Q: What does DFT-r2SCAN give for a sheet of CeOTe (remark: doubtful)?
A: The work function φ is 5.54 eV.

Task: estimate the DFT-r2SCAN result for rock-salt LiCl (space group Fm-3m) (+2% biaxial strain in the (001) plane, other dimensions held) (remark: doubtful).
Answer: ⟨dNN⟩ 2.541 Å, shortest center-to-vertex distance in the Li coordination polyhedron 2.541 Å and longest Li bond length in the first coordination shell 2.591 Å

Task: estimate the DFT-PBEsol result for orthorhombic yttrium monoaluminate (space group Imma) (+1.5% uniaxial strain along [001]).
Answer: orientationally averaged effective hole mass (harmonic average) 0.961 m_0, E_strained − E_unstrained 2.478 meV atom⁻¹ and longitudinal stress in uniaxial tension (+) or compression (−) 5.493 GPa

Task: estimate the DFT (LDA) result for wurtzite gallium(III) antimonide.
Answer: lowest q = 0 optical phonon frequency ν_opt (minus sign if imaginary) 35.94 1/cm

Q: What does DFT-PBEsol give for monoclinic Cs4Sb3Br3 (space group Cm)?
A: The calculated density is 4.219 g cm⁻³, the ⟨dNN⟩ is 3.243 Å, the a-axis lattice constant is 10.11 Å, the lattice parameter b is 8.964 Å, the lattice constant c is 10.71 Å and the β angle of the conventional unit cell is 112.8 °.

Q: What does PBE+D3(BJ) give for trigonal ordered GeS0.5Se1.5 (space group P3m1) (remark: without LO-TO splitting)?
A: The ω_max(Γ) is 347 1/cm.

Q: What does PET-OMAD-S (machine-learned potential) give for monoclinic K4AgAuSbAs (space group Cm) (+1.5% biaxial strain in the (001) plane)?
A: The volume is 31.4 Å3/atom.

Task: estimate the DFT-PBE result for gamma-CuTi-type TiAg (+1.5% biaxial strain in the (001) plane).
Answer: DOS near EF (about ±0.2 eV) 0.452 states/eV per atom, E_strained − E_unstrained 3.046 meV atom⁻¹ and ⟨σ∥⟩ (tension positive) 1.972 GPa

Task: estimate the PBE+D3(BJ) result for tetragonal ordered K0.5Li0.5HS (space group P-4m2) (at 4 GPa) (remark: doubtful).
Answer: orientationally averaged effective hole mass (harmonic average) 2.582 m_0

Q: What does DFT-PBE give for a sheet of Bi4SSe3Te2?
A: The a-axis lattice constant is 4.237 Å, the lattice parameter b is 7.338 Å, the ⟨dNN⟩ is 2.946 Å and the thickness excluding van der Waals radii is 7.270 Å.

Task: estimate the DFT-PBE result for Ta2RuIrO8 (space group Cmmm).
Answer: DOS near EF (about ±0.4 eV) 0.422 states/eV per atom, spin polarization near the Fermi level -29.70 % and largest atomic spin magnetic moment 0.598 μ_B

Q: What does DFT (LDA) give for monoclinic intermetallic Nb3Mo5 (space group C2/m)?
A: The DOS near EF (about ±0.2 eV) is 0.533 states/eV per atom.